First-principles data

When the (100) surface of La4N2Se3 [Pnnm] (10.8 Å film) is calculated with DFT (PBE), the nearest-neighbor distance averaged over all atoms is 2.585 Å, the film thickness measured between the outermost atomic centers is 11.73 Å and the smallest interatomic separation is 2.289 Å.

When a (100)-oriented surface of CoFe [No. 12] (d_slab = 4.2 Å) is calculated with DFT (PBE), the nearest-neighbor distance averaged over all atoms is 2.412 Å, the film thickness measured between the outermost atomic centers is 2.781 Å and the smallest interatomic separation is 2.391 Å.

When a freestanding sheet of ScNbPS2 [No. 160] (N = 3 layers) is calculated with PBE+D3(BJ), the nearest-neighbor distance averaged over all atoms is 2.484 Å, the thickness excluding van der Waals radii is 23.64 Å and the average spacing between neighboring layers is 8.768 Å.

We ran PBE+D3(BJ) on a freestanding sheet of Bi2Sb4Se3Te6 [No. 12] (1-layer-thick film) and found that its nearest-neighbor distance averaged over all atoms is 2.980 Å, its thickness excluding van der Waals radii is 7.219 Å, its unit-cell edge length a is 4.191 Å and its lattice parameter b is 21.80 Å.

When a (110)-oriented surface of chalcopyrite CuGaSe2 (d_slab = 9.8 Å) is calculated with DFT (PBEsol), the nearest-neighbor distance averaged over all atoms is 2.361 Å, the film thickness measured between the outermost atomic centers is 8.660 Å and the smallest interatomic separation is 2.303 Å.

When a sheet of InAlTe3 [Cm] (1 layer) is calculated with PBE+D3(BJ), the nearest-neighbor distance averaged over all atoms is 2.748 Å, the thickness excluding van der Waals radii is 6.860 Å, the unit-cell edge length a is 4.122 Å and the lattice parameter b is 7.152 Å.

When a (10-10)-oriented surface of SnSi5C6 [No. 157] (d_slab = 9.5 Å) is calculated with DFT (PBE), the nearest-neighbor distance averaged over all atoms is 1.864 Å, the film thickness measured between the outermost atomic centers is 8.405 Å and the smallest interatomic separation is 1.766 Å.

We ran DFT (PBEsol) on a (010)-oriented surface of RbCuBr3 [No. 60] (d_slab = 6.1 Å) (remark: not the ground state) and found that its nearest-neighbor distance averaged over all atoms is 2.631 Å, its film thickness measured between the outermost atomic centers is 3.659 Å and its smallest interatomic separation is 2.442 Å.

We ran PBE+D3(BJ) on a freestanding sheet of Bi2BrI5 [No. 8] (N = 2 layers) and found that its nearest-neighbor distance averaged over all atoms is 3.022 Å, its thickness excluding van der Waals radii is 10.61 Å and its average spacing between neighboring layers is 6.905 Å.

We ran DFT (PBE) on a (10-11)-oriented surface of Cu2Al3 [No. 166] (d_slab = 9.8 Å) and found that its nearest-neighbor distance averaged over all atoms is 2.525 Å, its film thickness measured between the outermost atomic centers is 8.452 Å and its smallest interatomic separation is 2.455 Å.

We ran DFT (PBEsol) on a (010)-oriented surface of NaAgCo2O4 [No. 12] (d_slab = 7.2 Å) and found that its nearest-neighbor distance averaged over all atoms is 1.958 Å, its film thickness measured between the outermost atomic centers is 6.289 Å and its smallest interatomic separation is 1.823 Å.

We ran DFT (PBE) on a (10-10)-oriented surface of ZrN [No. 194] (d_slab = 5.5 Å) and found that its nearest-neighbor distance averaged over all atoms is 2.204 Å, its film thickness measured between the outermost atomic centers is 3.973 Å and its smallest interatomic separation is 2.180 Å.